Computed values

## hexagonal Li2 Sb1 in P-62c
HSE06 with spin–orbit coupling results
undoped thermopower at 300 K with ∇T along a: 25 μV/K
undoped thermopower at 600 K with ∇T along a: 52 μV/K
undoped thermopower at 900 K with ∇T along a: 79 μV/K
intrinsic c-axis thermopower at 300 K: 7 μV/K
intrinsic c-axis thermopower at 600 K: 8 μV/K
intrinsic c-axis thermopower at 900 K: 9 μV/K

## monoclinic GaP3O9 (gallium metaphosphate) in P21/c
DFT-r2SCAN results
highest infrared-active longitudinal optical mode frequency: 1347 cm-1